- diffusion of F on interstitial sites along the (131) twin boundary in TiSi<sub>2</sub> of C54 type, with a the shortest axis and c the longest: DFT-r2SCAN (remark: not checked against measurements) migration barrier along [10-1] 1.07 eV, in-plane diffusion barrier normal to [10-1] 1.28 eV
- F adatom on Ir(100): detailed balance with unit sticking on optB88-vdW//rev-vdW-DF2 (remark: the same calculation in rev-vdW-DF2 missed its lab check on binding energies) log10 k<sub>des</sub> (s⁻¹) at 200 °C -26.1, log10 k<sub>des</sub> (s⁻¹) at 300 °C -19.0, log10 k<sub>des</sub> (s⁻¹) at 400 °C -14.0
- amorphous In-Ga-Zn oxide (In:Ga:Zn = 2:3:1), O atom (bonded to 1 In and 2 Ga; 2.30 Å from the defect) at interstitial H (charge +1; as a hydroxyl; nearest metals Ga at 2.3 Å, Ga at 2.6 Å, In at 2.6 Å, In at 3.0 Å and Ga at 3.0 Å): HSE06 on r²SCAN geometries (remark: such values missed their lab check; a learned potential made the glass) ¹⁷O quadrupolar coupling constant C_Q 6.00 MHz
- O vacancy near the interface of monoclinic HfO<sub>2</sub>(001) on amorphous SiO<sub>2</sub>, 2.2 Å into the amorphous SiO2 from interface 1, total charge 0, reaction: among the atoms of Si-Si + NH3, a step that breaks Si-Si and N-H and forms Hf-O, Hf-N, Hf-O, Si-O and Si-H: r²SCAN+rVV10 (remark: one path at one site in one model; a more direct path may be much lower; not checked against measurements) apparent activation energy relative to the separated neutral site and gas-phase NH<sub>3</sub> 0.08 eV
- 3C-SiC (F-43m), C on Si's site next to C on Si's site, 3C polytype, charge +1, Cs symmetry: PBEsol at r²SCAN's lattice average C–C bond length over 3 neighbors, for the defect's C with the shorter nearest-C distance 1.537 Å, 4th-shortest C-C bond length at the defect 1.568 Å
- wurtzite GaN, Ca substituting for Ga, charge 0, spin 1/2, about Cs symmetry, nucleus: N with 4 Ga at 1.93 to 1.96 Å, 2.89 Å from the atom with the most spin, mean of 2 alike: PBEsol on HSE06 geometries ¹⁴N isotropic hyperfine coupling constant 1.95 MHz, nitrogen-14 anisotropic hyperfine parameter (A∥ − a)/2 3.05 MHz, ¹⁴N quadrupole coupling constant e²qQ/h 0.28 MHz, atomic spin population (Voronoi partitioning) 0.057 electrons
- gaseous CoOCl, name: chlorooxocobalt: binary-encounter-Bethe (BEB) theory on G0W0 levels//ωB97X-D3(BJ) (remark: not checked against measurements) maximum total EI cross section 8.05 Å², electron energy at the peak of the ionisation cross section 91 eV
- the reactant complex of the gas-phase ligand exchange Pt(CH2CHCH2)2 + AlH3 → PtH(CH2CHCH2) + AlH2(CH2CHCH2), singlet: r²SCAN-D4//ωB97X-D3(BJ) (remark: not checked against measurements) ΔH(298 K) relative to separated reactants -73.5 kJ mol⁻¹